At the r²SCAN+D3(BJ) level, Nb2VS6 (niobium vanadium sulfide) (space group Cm, No. 8) (remark: doubtful: the reference from which the result counts may be unsound) shows a formation energy referenced to the R3m phases of NbS2 and VS2 of -7.322 meV atom⁻¹.